First-principles data

With LAK on r²SCAN geometries, we obtain for InGaZnO4 (R3m) with Nb on 25% of the Zn sites (3.1×10²¹ cm⁻³) (crystal with Ga and Zn in separate layers, periodic array of neutral dopants, at the undoped r2SCAN lattice, no spin-orbit coupling) (remark: not checked against measurements; the valence band edge is ill-defined) a shift on doping of the fourth-lowest level into which the valence band edge splits (majority spin) of -0.516 eV, a spectral weight of the fourth-lowest level into which the valence band edge splits (majority spin) of 34 %, a shift on doping of the fifth-lowest level into which the valence band edge splits (majority spin) of 5.176 eV and a spectral weight of the fifth-lowest level into which the valence band edge splits (majority spin) of 15 %.
Calculations on InGaZnO4 (R3m) with Ti on 25% of the Zn sites (3.1×10²¹ cm⁻³) (crystal with Ga and Zn in separate layers, periodic array of neutral dopants, at the undoped r2SCAN lattice, no spin-orbit coupling) with HSE06 on r²SCAN geometries (remark: not checked against measurements; dopant states pin the Fermi level, so the carrier count is an estimate; the valence band edge is ill-defined) yield a shift on doping of the fourth-lowest level into which the valence band edge splits (majority spin) of -0.345 eV, a spectral weight of the fourth-lowest level into which the valence band edge splits (majority spin) of 26 %, a shift on doping of the fifth-lowest level into which the valence band edge splits (majority spin) of 6.581 eV and a spectral weight of the fifth-lowest level into which the valence band edge splits (majority spin) of 15 %.
With LAK on r²SCAN geometries, we obtain for Si-doped In2O3 (Ia-3, 6.25% of In sites substituted, 1.9×10²¹ cm⁻³) (ordered array of neutral impurities, 6 nearest-neighbor O, pure host's r2SCAN lattice, local symmetry -3, spin-orbit coupling neglected) (remark: not checked against measurements; another form is close in energy, and other methods may prefer it) a shift on doping of the fourth-lowest level into which the valence band edge splits of 0.124 eV and a spectral weight of the fourth-lowest level into which the valence band edge splits of 19 %.